Computed values

* W3MoSe8 (space group Imm2), +0.5% biaxial strain in the (001) plane: PBE+D3(BJ) computed lowest direct band-gap energy E_dir 1.191 eV
* WSiC2 (space group P63mc), -1% biaxial strain in the (11-20) plane: PBEsol strain perpendicular to the (11-20) plane 0.730 %
* D019 Fe3Sn (space group P63/mmc), +1% (0001) biaxial strain: r²SCAN computed E_g 0.0 eV
* Li7TaO6 (space group R3), +0.5% biaxial strain in the (0001) plane: HSE06@PBE computed E_g 6.3 eV
* Sr2ZrTiO6 (space group Pmm2): rSCAN (remark: doubtful: it includes the strain energy of another functional's geometry) enthalpy of formation -3.5 eV per atom
* Li2GeO3 (space group Cmc21): rigid-ion Morse (force field) softest optical mode frequency at q = 0 (negative if unstable) 130.1 cm⁻¹
* TaSnSi (space group P3212): PET-OMat-S (machine-learned potential) softest optical mode frequency at q = 0 (negative if unstable) 82.72 cm⁻¹
* HfSiC2 (space group R3m): PBE (remark: without LO-TO splitting) ω_max(Γ) 765 cm⁻¹